crystal	space group	system	method	remark	result
CO2	C2	-3% biaxial strain in the (001) plane	MVS	-	computed bandgap energy 9.11 eV
rhombohedral Ba1 F6 Mo1	R-3	-	LDA+SOC	-	electronic density of states near the Fermi level (within about 0.2 eV) 0.936 states/eV per atom; largest single-site spin moment (m_max) 1.648 Bohr magnetons; maximum absolute site-resolved orbital moment m_orb 0.338 Bohr magnetons
hexagonal Ga3 Ru2 Sr1	P6/mmm	-	r2SCAN	doubtful: two programs disagree under PBEsol	in-plane ρ0 × λ (⊥ c) 26.88 10⁻¹⁶ Ω m²
orthorhombic Sn1 Zn2 Zr2	Cmmm	-	PET-OMat-S (machine-learned potential)	-	cell volume per atom 19.2 Å³/atom
orthorhombic B2 Be1 C2	Pnnm	-	HISS	-	cell volume per atom 7.4 Å³/atom
cubic F6 K2 Mg1 Zn1	Fm-3m	-	PET-MAD-S 1.6 (machine-learned potential)	-	frequency of the lowest Γ-point optical mode (negative values denote imaginary frequencies) 90.99 cm⁻¹
cubic Co2 Cu1 Nb1	Fm-3m	-1.5% biaxial strain parallel to (001)	AM05	-	cell volume per atom 12.0 Å³/atom
orthorhombic As1 Au1 Na1 Rb1	Ama2	-	r2SCAN	without LO-TO splitting	highest phonon wavenumber at q = 0 (without LO–TO splitting) 215 cm⁻¹
orthorhombic Lu1 O2	Immm	-	r2SCAN	-	mass density 9.007 g/cm3; avg. NN distance rNN 1.952 Å; unit-cell parameter a 3.358 Å; cell length b 4.206 Å; c-axis lattice parameter 10.81 Å; average nearest-neighbor distance at the 8-coordinate Lu site 2.334 Å
rhombohedral C5 Mo2 Si2 Ti1	R3m	+2% biaxial strain parallel to (0001)	PET-OMAD-S (machine-learned potential)	without LO-TO splitting	highest phonon wavenumber at q = 0 (without LO–TO splitting) 778 cm⁻¹
cubic K1 Na1 Te1	F-43m	-	AK13	doubtful	directional harmonic mean hole mass ⟨1/mh*⟩⁻¹ 3.875 m_e
trigonal C1 N1 Nb2 Ta2	P3m1	-	RPA@r2SCAN	-	ΔEf -0.77 eV per atom
monoclinic Al2 In1 P3	Cc	-	r2SCAN	-	ΔEf -0.62 eV per atom
orthorhombic Al1 Cu1 Zr1	Imma	-	optB88-vdW	doubtful: a missing or small moment may come from starting with too little spin, or none	total magnetic moment per atom 0.00 Bohr magnetons per atom
orthorhombic Hg2 Se1 Te2 Zn1	Imm2	-	r2SCAN	-	cell volume per atom 31.0 Å³/atom
orthorhombic Si5 Sn1	Imm2	-	LDA	-	computed minimum direct band gap 0.505 eV